DFT results

[PBEsol+U+V] pseudobrookite ferric titanate, element: Fe: mean U by linear response = 6.25 eV, mean V to the ligands by linear response = 1.15 eV, d share of the valence-band top by PBEsol+U+V = 17 %
[PBEsol+U+V] Sr₂V₃O₉ (strontium vanadium oxide) (Cc), element: V: mean U by linear response = 6.32 eV, mean V to the ligands by linear response = 1.48 eV, d share of the valence-band top by PBEsol+U+V = 14 %
[PBEsol+U+V] MgMo₂O₄ (magnesium molybdenum oxide) (Fd-3m), element: Mo: mean U by linear response = 4.28 eV, mean V to the ligands by linear response = 0.83 eV, d share of the valence-band top by PBEsol+U+V = 62 %
[PBEsol+U+V] MnSn₂O₆ (manganese tin oxide) (P4₂/mnm), element: Mn: mean U by linear response = 7.78 eV, mean V to the ligands by linear response = 1.31 eV, d share of the valence-band top by PBEsol+U+V = 0.00 %